Computed values

Within PET-OMAD-S+D3(BJ) (machine-learned potential), Bi2S2Se (R3m) is found to have a bulk modulus of 45 GPa.

Within PET-OMat-S (machine-learned potential), MoCoGaC (P$\bar{6}$m2) is found to have a bulk modulus of 182 GPa.

Within PET-OMat-S (machine-learned potential), Na$_{4}$NiO$_{4}$ (C2/m) is found to have a bulk modulus of 36 GPa.

Within HSE, GaAsS4 (I-4) (on the lattice of InAsS4) is found to have a bulk modulus of 14 GPa.

La$_{2}$AgSi (Fm$\bar{3}$m) was studied in GGA-PBEsol, where its bulk modulus equals 64 GPa.

Fe$_{4}$Pt$_{3}$Mn (Pmmm) was studied in GGA-PBEsol, where its bulk modulus equals 182 GPa.

Within GGA-PBEsol, HfZrPtCo (F$\bar{4}$3m) is found to have a bulk modulus of 171 GPa.

Within SevenNet-0 (machine-learned potential), TiWIr$_{6}$ (P$\bar{6}$m2) is found to have a bulk modulus of 316 GPa.

Within GGA-PBEsol, Li$_{2}$Pb$_{2}$Se$_{3}$ (C2/m) (lattice parameters set to Li$_{2}$Sn$_{2}$Se$_{3}$ values) is found to have a bulk modulus of 31 GPa.

NbRu$_{2}$Al (P4/mmm) was studied in MACE-MPA-0 (machine-learned potential), where its bulk modulus equals 262 GPa.

LiLuNiSi (F$\bar{4}$3m) was studied in HSE, where its bulk modulus equals 107 GPa.

C$_{7}$H$_{3}$F$_{2}$As (P2$_{1}$/m) was studied in PET-MAD-S 1.6+D3(BJ) (machine-learned potential) (remark: doubtful: it relaxed to a cell whose proportions differ from the given one's by over 8%), where its bulk modulus equals 8 GPa.

ScPtAg2 (P4/mmm) was studied in SevenNet-0 (machine-learned potential), where its bulk modulus equals 108 GPa.

Nb$_{6}$CuP$_{2}$ (P$\bar{6}$2m) was studied in GGA-PBEsol, where its bulk modulus equals 208 GPa.

Pt$_{6}$Se (R$\bar{3}$m) was studied in GFN1-xTB (tight binding), where its bulk modulus equals 175 GPa.

hexagonal Laves phase Mn2Co3Ge (P63/mmc) was studied in GGA-PBEsol, where its bulk modulus equals 164 GPa.

Within PET-OMAD-S (machine-learned potential), Ag$_{2}$Tl (Cmcm) is found to have a bulk modulus of 69 GPa.

MnCo$_{3}$Ni$_{2}$ (Amm2) was studied in PET-OMat-S (machine-learned potential), where its bulk modulus equals 175 GPa.

Hf$_{2}$VSn (P4/mmm) was studied in SevenNet-l3i5 (machine-learned potential) (remark: doubtful: it relaxed to a cell whose proportions differ from the given one's by over 8%), where its bulk modulus equals 102 GPa.

Within PET-MAD-S 1.6 (machine-learned potential), MgCu$_{3}$ (Pmmn) is found to have a bulk modulus of 93 GPa.

Within PET-OMat-S (machine-learned potential), Fe$_{6}$ZnGe (P4/mmm) is found to have a bulk modulus of 138 GPa.

Within HSE, LaRhGa$_{4}$Si$_{2}$ (P4/mmm) is found to have a bulk modulus of 101 GPa.

SrGeH$_{6}$ (Fm$\bar{3}$m) was studied in HSE, where its bulk modulus equals 28 GPa.

NaRhSe$_{2}$ (R$\bar{3}$m) was studied in PET-OMat-S (machine-learned potential), where its bulk modulus equals 53 GPa.

Within PET-OMat-S (machine-learned potential), HfV$_{3}$Mg$_{2}$C$_{2}$ (P3m1) is found to have a bulk modulus of 100 GPa.

Within SevenNet-0 (machine-learned potential), SrCa$_{3}$Rh$_{2}$Ag$_{2}$N$_{2}$ (Fmmm) is found to have a bulk modulus of 53 GPa.

Within PET-MAD-S 1.6 (machine-learned potential), Y3Lu3Al2N (Fmm2) is found to have a bulk modulus of 68 GPa.

Ta3WCN2 (Imm2, #44) was studied in PET-OMAD-S (machine-learned potential), where its bulk modulus equals 312 GPa.

Within r²SCAN, TiTaNiGa5 (P4/mmm) is found to have a bulk modulus of 135 GPa.

Within r²SCAN, Ta$_{2}$Mo$_{5}$ (C2/m) is found to have a bulk modulus of 254 GPa.

Cu$_{2}$SiS$_{2}$Te (Imm2) (lattice parameters set to Cu$_{2}$GeS$_{2}$Te values) was studied in GGA-PBEsol, where its bulk modulus equals 66 GPa.

Within MACE-MPA-0 (machine-learned potential), Cd$_{5}$SeTe$_{4}$ (I$\bar{4}$m2) is found to have a bulk modulus of 34 GPa.